{"formula": "AlH(CH3)2* → Al(CH3)2* + H* on Al3Ti(110), Al-terminated, 3.6 N(CH3)2 nm⁻² precoverage", "case": "A = 1.4 nm²", "xc": "rev-vdW-DF2", "remark": "this method missed its lab check on clean surfaces' barriers; the layer rearranges into a higher form than its reference, and a lower one may exist; an adsorbed state may be short-lived; it may split as it lands; only an estimate, as no saddle converged", "activation barrier from the adsorbed reactant [eV]": 0.01}
{"formula": "scission of surface-bound SiHCH2CHCH2 into surface-bound CH2CHCH2 and SiH on the Co/Si termination of CoSi2(110)", "xc": "optB88-vdW//rev-vdW-DF2", "remark": "the same calculation in rev-vdW-DF2 missed its lab check; the surface itself rearranges", "activation barrier from the adsorbed reactant [eV]": 1.20}
{"formula": "the reaction SiH3N(CH3)2* → SiH2N(CH3)2* + H* on Si-terminated NiSi2(111) precovered with 15.6 Ni per nm²", "case": "1.15 nm² cell", "xc": "rev-vdW-DF2", "remark": "this method missed its lab check on clean surfaces' barriers", "activation barrier from the adsorbed reactant [eV]": 0.54, "energy of the transition state relative to the gas-phase reactant [eV]": -1.83}
{"formula": "the reaction AlF3* → AlF2* + F* on Al-terminated NiAl(100)", "xc": "rev-vdW-DF2", "remark": "this method missed its lab check", "activation barrier from the adsorbed reactant [eV]": 0.46, "energy of the transition state relative to the gas-phase reactant [eV]": -2.26}